Computed values

crystal & symmetry & case & functional & longest Se bond length in the first coordination shell [Å] & mean strain normal to the load axis [%] \\
\hline
ordered PdTe0.5Se1.5 & P21, #4 & -0.5% uniaxial strain along [001] & DFT-PBEsol & 2.661 & 0.182 \\